Calculated properties

| formula | symmetry | system | functional | remark | result |
|---|---|---|---|---|---|
| α-quartz SiO2 | P3221 | Al on Si's site next to As on Si's site, charge -1, spin 1/2, about C1 symmetry, nucleus: O with 1 Si at 1.61 Å and 1 As at 1.85 Å, 1.85 Å from the atom with the most spin | r2SCAN on HSE06 geometries | this charge is never the stable one | electric quadrupole interaction constant eQV_zz/h of O-17 -5.42 MHz; net unpaired spin inside the atomic Voronoi polyhedron 0.219 electrons |
| monoclinic HfO2 | P21/c | P on O's site, charge +2, spin 1/2, on the O site with 3 Hf at a mean 2.08 Å, about C1 symmetry, nucleus: O with 3 Hf at 2.03 to 2.14 Å, 2.66 Å from the atom with the most spin | r2SCAN on HSE06 geometries | this charge is never the stable one | electric quadrupole interaction constant eQV_zz/h of O-17 -0.68 MHz; net unpaired spin inside the atomic Voronoi polyhedron 0.040 electrons |
| α-alumina | R-3c, rhombohedral | (V_Al + Si_Al) complex, charge -1, spin 1/2, about C1 symmetry, nucleus: O with 3 Al at 1.77 to 1.84 Å, 2.7 Å from the atom with the most spin | r2SCAN on HSE06 geometries | - | electric quadrupole interaction constant eQV_zz/h of O-17 3.81 MHz; net unpaired spin inside the atomic Voronoi polyhedron 0.036 electrons |
| monoclinic InGaZnO4 (IGZO) | P2/m, monoclinic | point defect Zn_Ga, Ga and Zn ordered in rows, charge +1, spin 1, about Cs symmetry, nucleus: O with 2 Ga at 1.91 to 2.15 Å and 2 Zn at 1.97 to 2.01 Å, 2.61 Å from the atom with the most spin, mean of 2 alike | PBEsol on HSE06 geometries | the sign means little, as η is near 1 | electric quadrupole interaction constant eQV_zz/h of O-17 -2.21 MHz |
| monoclinic HfZrO4 (HZO) | Pc, monoclinic | point defect Sb_Hf, polar orthorhombic phase, Hf and Zr in alternate (001) planes, charge -2, spin 1/2, about C1 symmetry, nucleus: O with 2 Zr at 2.04 to 2.18 Å and 1 Sb at 2.09 Å, 4.76 Å from the atom with the most spin | r2SCAN on HSE06 geometries | this charge is never the stable one; a lower, rearranged state exists | electric quadrupole interaction constant eQV_zz/h of O-17 -3.41 MHz; net unpaired spin inside the atomic Voronoi polyhedron 0.011 electrons |
| wurtzite zinc oxide | P6_3mc, hexagonal | (N_O + Cu_Zn) complex, charge +2, spin 1, about Cs symmetry, nucleus: O with 4 Zn at 1.92 to 2.02 Å, 3.93 Å from the atom with the most spin | DD-PBE0 on HSE06 geometries | - | electric quadrupole interaction constant eQV_zz/h of O-17 -0.48 MHz; net unpaired spin inside the atomic Voronoi polyhedron 0.001 electrons |
| tetragonal strontium titanate | - | point defect Mg_Ti, charge -1, spin 1/2, about C1 symmetry, nucleus: O with 2 Ti at 1.98 to 2.11 Å and 3 Sr at 2.68 to 2.79 Å, 2.38 Å from the atom with the most spin | r2SCAN on HSE06 geometries | this charge is never the stable one; some of the distortion may be the host's own | electric quadrupole interaction constant eQV_zz/h of O-17 -6.50 MHz; net unpaired spin inside the atomic Voronoi polyhedron 0.399 electrons |
| monoclinic zirconia | P2_1/c, monoclinic | point defect Sb_Zr, charge 0, spin 1/2, about C1 symmetry, nucleus: O with 3 Zr at 2.11 to 2.22 Å, 2.55 Å from the atom with the most spin | r2SCAN on HSE06 geometries | this charge is never the stable one; the sign means little, as η is near 1 | electric quadrupole interaction constant eQV_zz/h of O-17 0.64 MHz |